Simulation summary

Zn<sub>2</sub>GaPN<sub>4</sub> in I-4, #82 | optB86b-vdW+U | hole mass (harmonic mean over directions) 1.063 m_e
Zn2Al3GaO8 in R-3m | DFT-PBEsol (remark: doubtful) | hole mass (harmonic mean over directions) 0.850 m_e
ordered AlAs<sub>0.25</sub>Sb<sub>0.75</sub> in I-42m, #121 | EV93 | hole mass (harmonic mean over directions) 0.218 m_e
SrCaS<sub>2</sub>O<sub>8</sub> in P-3m1, #164 | LMBJ (remark: doubtful) | hole mass (harmonic mean over directions) 4.259 m_e
Cu2ZnSiS2Te2 in C2 | DFT (r2SCAN) | hole mass (harmonic mean over directions) 0.424 m_e
Zr<sub>2</sub>CN<sub>4</sub> in P-3m1, #164 | DFT (r2SCAN) | hole mass (harmonic mean over directions) 2.568 m_e | shear modulus (Hill average) 32.05 GPa | Young's modulus (Hill average) 90.49 GPa | elastic constant C11 232.0 GPa | elastic constant C12 147.4 GPa
YScIn<sub>2</sub>N<sub>4</sub> in P2/m, #10 | TM (remark: doubtful) | hole mass (harmonic mean over directions) 0.429 m_e
Rb4HCl3 in Cmmm | r2SCAN+D3(BJ)-ATM (remark: doubtful) | hole mass (harmonic mean over directions) 5.458 m_e